With rev-vdW-DF2, we obtain for atomic Cl on CO-precovered Rh(111) (7.9 CO/nm²) (1.01 nm² cell) a minimum adsorbate–surface Cl–Rh distance of 2.42 angstrom.